First-principles data

compound; space group; case; theory; remark; result; experiment
ordered Ga0.8Al0.2P0.4As0.6; R3m; -; DFT-LDA; -; mean atomic volume 21.2 Å³/atom; -
ordered GaSe0.5S0.5; P-3m1; nanosheet, 3 layers; PBE+D3(BJ); doubtful; E_vac − E_CBM 4.08 eV; -
In5PAs4; Cm; neutral In vacancy (site 4 of 5), 30-atom cell; r2SCAN meta-GGA; doubtful: the moment doesn't fit the electron count, so bands are partly filled on this k-mesh; "total spin moment m_s of the cell 1.222 Bohr magnetons; maximum local spin moment 0.169 Bohr magnetons"; -
KNaSb2O6; R3; neutral Na vacancy, 40-atom cell, from the pure elements; SevenNet-0 (machine-learned potential); -; energy of formation 3.24 eV; -
CdZnSeS; I212121; -; Stillinger-Weber (force field); -; mean atomic volume 23.7 Å³/atom; -
YLu3Hf8Zr4; P-6m2; -; MACE-MPA-0 (machine-learned potential); -; "C44 39.17 GPa; frequency of the highest optical mode at Γ in the computed cell 116.5 cm⁻¹; excess enthalpy over a mechanical mixture of P-6m2 LuHf2Zr and P-6m2 YHf2Zr 0.454 meV per atom; Voigt-Reuss-Hill Poisson ratio ν_VRH 0.282; longitudinal sound velocity v_l (polycrystalline) 3.566 km/s; transverse acoustic velocity v_T in polycrystalline form 1.965 km/s"; -
NaNCO; Cm; -; HSE06@PBE; -; computed band-gap energy 5.82 eV; -
WP2; Cmc21; -; PW91; -; density of states within about 0.4 eV of the Fermi energy 0.178 states/eV per atom; -
Al3PSbAs; Cm; -; SCAN; doubtful: it includes the strain energy of another functional's geometry; heat of formation -0.48 eV per atom; -
ordered TaAs0.5P0.5(010) slab; Imm2; 8.6 Å film; DFT (PBE); -; vacuum work function 4.69 eV; -
Bi2MnFeO6; R3; -; DFT (PBEsol); -; total magnetic moment per atom 0.70 Bohr magnetons per atom; -
strontium stannate; Imma; neutral vacant strontium site, 30-atom cell, from the pure elements; DFT (PBEsol); -; energy of formation 9.29 eV; -
InGaAlP3; Cm; neutral vacant gallium site, 36-atom cell; PBE0; -; "computed maximum gap around the Fermi energy 1.449 eV; computed energy gap between occupied and unoccupied states 1.317 eV; maximum local spin moment 0.274 Bohr magnetons"; -
kochkarite (PbBi4Te7); -; -; DFT-LDA; -; "computed maximum gap around the Fermi energy 0.262 eV; computed energy gap between occupied and unoccupied states 0.262 eV"; band gap 0.2 eV
CsCl-type nickel monoaluminide(110) slab; -; 4.1 Å film; DFT (PBE); -; "mean nearest-neighbour (NN) spacing 2.477 Å; distance between the top and bottom atomic planes of the slab 2.120 Å; closest atom–atom distance 2.477 Å"; -
HfSnS4; I-4; molybdenum-for-tin substitution, 1 in 5; PBE+rVV10L; -; "total spin moment m_s of the cell 2.002 Bohr magnetons; maximum local spin moment 1.384 Bohr magnetons"; -
Hg2ZnSSe2(010) slab; Cm; 4.2 Å film; DFT (PBE); -; E_vac − E_CBM 4.14 eV; -
Cu4Zn; I4/m; -; revPBE; doubtful: it includes the strain energy of another functional's geometry; heat of formation -0.06 eV per atom; -
Bi2InSb3Te9; Cm; -; PBE+D3(BJ); -; mean interlayer d-spacing 9.954 Å; -
indium(I) bromide; Cmcm; nanosheet, 2 layers; DFT-LDA; -; E_vac − E_CBM 3.36 eV; -
PbZnSSe; P3m1; bismuth-for-lead substitution (4-fold site), 1 in 8; HSE06 hybrid DFT; doubtful; "total spin moment m_s of the cell 0.500 Bohr magnetons; maximum local spin moment 0.059 Bohr magnetons"; -
Ti5VC6(010) slab; C2/m; 4.5 Å film; DFT (PBE); -; density of states within about 0.2 eV of the Fermi energy 0.499 states/eV per atom; -
palladium diselenide(001) slab; Pa-3; 9.4 Å film; rev-vdW-DF2; -; density of states within about 0.2 eV of the Fermi energy 0.417 states/eV per atom; -
Ta2NbVO8; C222; -; SevenNet-0 (machine-learned potential); -; mean atomic volume 13.3 Å³/atom; -
TaNb2N3; R32; -; rev-vdW-DF2; doubtful: it includes the strain energy of another functional's geometry; heat of formation -1.38 eV per atom; -
Nb2C; -; (10-10) film, about 8 Å thick, with V for the outermost Nb; DFT (PBE); -; total magnetic moment per atom 0.38 Bohr magnetons per atom; -
Hf4CN3; Pm-3m; O substituting for N, 1 in 12; MACE-MPA-0 (machine-learned potential); -; substitution energy E_sub -1.33 eV; -
GeSb2S2Te2; R3m; nanosheet, 1 layer; DFT-LDA; doubtful; ionization potential 6.36 eV; -
CdHg2SeTe2; P3m1; neutral antisite selenium on the tellurium sublattice (next to 1 Cd and 3 Hg), 24-atom cell, from the pure elements; revPBE+D3(BJ); doubtful: it includes the strain energy of another functional's geometry; energy of formation -0.20 eV; -
Mg6Zn6S5ClSe6; Cm; far pair; CHGNet 0.3.0+D3(BJ) (machine-learned potential); -; pair association energy (negative favors association) -0.326 eV; -
SnZnS2; -; indium-for-tin substitution in a sheet, 11.1% In; DFT (PBE); -; "height difference Δz between the highest and lowest atoms 4.921 Å; average distance from the dopant site to its 3 nearest neighbors 2.606 Å; areal strain based on area per atom 0.008 %"; -
WSBr; F-43m; niobium-for-tungsten substitution, 1 in 8; BLYP; doubtful: it includes the strain energy of another functional's geometry; substitution energy E_sub -1.35 eV; -